Simulation summary

| Formula | Space group | observed | Method | ΔE$_f$ [eV atom⁻¹] |
|---|---|---|---|---|
| orthorhombic IrLa$_2$NiSi$_2$ | Imm2, No. 44 | - | r2SCAN+rVV10 | -0.86 |
| CaMg4Rh6Sb6 | Im-3m | - | r²SCAN | -0.49 |
| tetragonal Ca$_8$H$_2$OSb$_4$ | I4/mmm, No. 139 | - | r²SCAN | -1.43 |
| orthorhombic BaNa$_2$Sn | Pmmn, No. 59 | - | r²SCAN | -0.43 |
| orthorhombic BC$_3$Ta$_4$ | Cmcm, No. 63 | - | GGA-PBEsol | -0.72 |
| caesium bismuth bromide perovskite | - | - | r2SCAN+rVV10 | -1.42 |
| α-Si3N4 | P31c | formation enthalpy = -850.9 kJ/mol (α) | HSE | -1.19 |
| monoclinic BiHo$_2$O$_3$Tb | C2/m, No. 12 | - | r²SCAN | -3.09 |
| Nb2Na2TeS3 | R3m, rhombohedral | - | r²SCAN | -1.22 |
| tetragonal O$_6$Ti$_2$Zr | P4$_2$/mnm, No. 136 | - | r²SCAN | -3.41 |
| CaZrNI3 | P21/c | - | r2SCAN+rVV10 | -1.74 |
| Cs2SiI4 | Fmm2 | - | r2SCAN+rVV10 | -1.07 |
| rhombohedral CLa$_2$Ru | R-3m, No. 166 | - | r²SCAN | 0.17 |
| tetragonal Cu$_2$GeSe$_4$ | I-42m, No. 121 | - | r²SCAN | -0.22 |
| NaSrPt2H6 | P4/mmm | - | r²SCAN | -0.50 |
| trigonal BaBeF$_5$Rb | P3m1, No. 156 | - | r²SCAN | -3.62 |
| monoclinic LiSCN (lithium sulfocyanate) | C2/m, No. 12 | - | r2SCAN+rVV10 | -0.44 |
| SrNiPF | P4/nmm | - | r²SCAN | -2.14 |
| orthorhombic Li$_2$O$_4$PbSi | Pmn2$_1$, No. 31 | - | r²SCAN | -2.34 |
| RbKSe | P-62m | - | r2SCAN+rVV10 | -1.23 |
| hexagonal BO$_9$Sm$_3$W | P6$_3$, No. 173 | - | r²SCAN | -3.31 |
| TlTeO2F | Cm | - | LDA | -1.38 |
| Ba2AuP7 | P21/m | - | r2SCAN+rVV10 | -0.63 |
| trigonal BIrPt | P-3m1, No. 164 | - | r2SCAN+rVV10 | -0.17 |
| monoclinic AlBa$_2$H$_7$ | C2/c, No. 15 | - | r2SCAN+rVV10 | -0.55 |
| Cs3Te2Cl2 | I4/mmm | - | r2SCAN+rVV10 | -1.63 |
| tetragonal CaGe$_2$Pd$_2$ | I4/mmm, No. 139 | - | GGA-PBEsol | -0.75 |
| triclinic K$_2$PbO$_2$ (potassium plumbite) | P-1, No. 2 | - | r2SCAN+rVV10 | -1.44 |
| monoclinic TlSnCl$_3$ (thallium trichlorostannate) | Cc, No. 9 | - | r2SCAN+rVV10 | -1.21 |
| double perovskite bismuth iron chromium oxide | - | - | r²SCAN | -1.65 |
| hexagonal LaMgTl | P-62m, No. 189 | - | r²SCAN | -0.48 |
| monoclinic AsKO$_4$Zn | Cc, No. 9 | - | r²SCAN | -1.74 |